First-principles data

crystal  symmetry  theory  shortest distance from Al to its first shell of neighbours [Å]  longest distance from Al to its first shell of neighbours [Å]
scandium gallium aluminum nitride ScGa$_{2}$AlN$_{4}$  Pm  GGA-PBE  1.889  1.950
zinc gallium aluminum oxide Zn$_{6}$GaAl$_{3}$O$_{12}$  Cm  GGA-PBE  1.782  2.044